| Compound | Symmetry | Case | Functional | Curie temperature by linear response [K] | experiment |
|---|---|---|---|---|---|
| Ta₃MnFe₂ | P4/mmm | transition: Curie | r²SCAN linear response, Monte Carlo | 415 | - |
| cubic perovskite strontium cobaltite | - | transition: Curie | PBE linear response, Monte Carlo | 582 | Curie temperature 305 K (cubic perovskite, single crystal, high-pressure synthesis) |
| CsCoFeO4 | I-4 | transition: Curie | r²SCAN linear response, Monte Carlo | 1581 | - |
| double perovskite Sr₂CrMoO₆ | Fm-3m | transition: Curie | PBE linear response, Monte Carlo | 482 | Curie temperature 473 K (B-site ordered perovskite) |
| Li₂MnAgP₂ | I-42d | transition: Curie | r²SCAN linear response, Monte Carlo | 461 | - |
| CuFeF₆ | P2₁/c | transition: Curie | PBE+U linear response, Monte Carlo | 589 | - |
| MnCo₃C | Pm-3m | transition: Curie | r²SCAN linear response, Monte Carlo | 888 | - |
| MnRuAl | Cmmm | transition: Curie | PBE linear response, Monte Carlo | 414 | - |
| Fe₂IrSi | F-43m | transition: Curie | r²SCAN linear response, Monte Carlo | 1139 | - |
| Co₃F₈ | Cmmm | transition: Curie | PBE+U linear response, Monte Carlo | 155 | - |
| Mn₂BiSb | P-3m1 | transition: Curie | PBE linear response, Monte Carlo | 674 | - |
| YFe₂Co₃ | P6/mmm | transition: Curie | r²SCAN linear response, Monte Carlo | 1912 | - |
| spinel CuFeCr₄S₈ | - | transition: Curie | r²SCAN linear response, Monte Carlo | 348 | Fe0.5Cu0.5Cr2S4 (alloy, spinel, Fd-3m): Curie temperature 360 K |
| Mn₂NiBi₂ | P6₃mc | transition: Curie | PBE linear response, Monte Carlo | 677 | - |
| KLaRu₂O₆ | Imm2 | transition: Curie | r²SCAN linear response, Monte Carlo | 524 | - |
| Ba₂CrOsO₆ | P6₃mc | transition: Curie | r²SCAN linear response, Monte Carlo | 621 | - |
| VFe2 | I4/mmm | transition: Curie | PBE linear response, Monte Carlo | 1265 | - |
| Ba₆Fe₃Ge₅Te₅ | R-3m | transition: Curie | PBE linear response, Monte Carlo | 361 | - |
| Fe₇Sn | Im-3m | transition: Curie | PBE linear response, Monte Carlo | 1106 | - |
| K4MnPd3F12 | P-1 | transition: Curie | r²SCAN linear response, Monte Carlo | 563 | - |
| MnNiGa₃ | P3m1 | transition: Curie | PBE linear response, Monte Carlo | 413 | - |
| Mn₂Se₂S | C2/m | transition: Curie | r²SCAN linear response, Monte Carlo | 492 | - |
| Co5H | I4/m | transition: Curie | PBE linear response, Monte Carlo | 1346 | - |
| Lu₂Fe₃Co | R-3m | transition: Curie | r²SCAN linear response, Monte Carlo | 1332 | - |
| Rb₂CoPdF₆ | Fm-3m | transition: Curie | PBE+U linear response, Monte Carlo | 321 | - |
| Mn6Fe3Se10 | C222 | transition: Curie | r²SCAN linear response, Monte Carlo | 415 | - |
| Fe₃CrO₆ | R3 | transition: Curie | r²SCAN linear response, Monte Carlo | 776 | - |
| Mn₂NiAuSb₂ | P-4m2 | transition: Curie | r²SCAN linear response, Monte Carlo | 554 | - |
| double perovskite Sr₂CrRuO₆ | Fm-3m | transition: Curie | r²SCAN linear response, Monte Carlo | 595 | - |
| Ca₂CrRuO₆ | P2₁/c | transition: Curie | r²SCAN linear response, Monte Carlo | 419 | - |
| VO2 | Pca21 | transition: Curie | r²SCAN linear response, Monte Carlo | 402 | - |
| NaSrFe2O6 | Fm-3m | transition: Curie | r²SCAN linear response, Monte Carlo | 741 | - |